Calculated properties

Compound; Space group; System; Theory; Remark; Result
bare Co(0001) surface; -; ordered monolayer of the amine C6H7N (R-NH2 → RNH2*, R = phenyl); optB88-vdW on rev-vdW-DF2 geometries; this kind of calculation missed its lab check; most stable coverage by energy per molecule (among 3.17, 3.81 and 4.76) 3.17 molecules/nm²
unsupported 8-cation-layer ZrO2 (011) slab cleaved from the monoclinic P21/c phase; -; 2×1 cell, bare; r²SCAN+rVV10; not checked against measurements; "cation layer 1–2 spacing (surface layer = 1, avg. of both sides) 1.286 Å; cation layer 2–3 spacing (surface layer = 1, avg. of both sides) 2.272 Å; cation layer 3–4 spacing (surface layer = 1, avg. of both sides) 1.496 Å; cation layer 4–5 spacing (surface layer = 1, avg. of both sides) 2.183 Å"
hexagonal YMgZn intermetallic; P-62m; r2SCAN structure; LAK; -; "Sharvin conductance per unit area through the (0001) plane 0.619 ×10¹⁵ S/m²; Sharvin conductance per unit area through the (10-10) plane 0.331 ×10¹⁵ S/m²; Sharvin conductance per unit area through the (11-20) plane 0.333 ×10¹⁵ S/m²; Sharvin conductance per unit area through the (10-11) plane 0.582 ×10¹⁵ S/m²"
the gas-phase dissociative ionization e⁻ + SiMe(CF3) → SiMe + CF3⁺ + 2 e⁻; -; -; CCSD(T)//ωB97X-D3(BJ); not checked against measurements; thermodynamic energy threshold E_thr at 0 K 12.19 eV